With CAM-B3LYP, we obtain for Au3TaSe4 in Imm2 (remark: doubtful: it includes the strain energy of another functional's geometry) a relative energy vs. P-43m ordering of 135.0 meV per atom.
Calculations on Hg₃ZnS₄ (mercury zinc sulfide) in P-43m (P-42m-type ordering) with DFT-r2SCAN yield a relative energy vs. P-43m ordering of 0.000 meV per atom.
With DFT-PBEsol, we obtain for ScB₃N₄ in Amm2 (Imm2-type ordering) (remark: doubtful: a label or description may not fit the structure that was computed) a relative energy vs. P-43m ordering of -188.9 meV per atom.
With WC, we obtain for NaAu₃ZrTe₄ (sodium gold zirconium telluride) in Imm2 (remark: doubtful: it includes the strain energy of another functional's geometry) a relative energy vs. P-43m ordering of 59.61 meV per atom.
Calculations on HgZn₃S₄ (mercury zinc sulfide) in Amm2 (Ima2-type ordering) with DFT-HSE06 yield a relative energy vs. P-43m ordering of 7.555 meV per atom.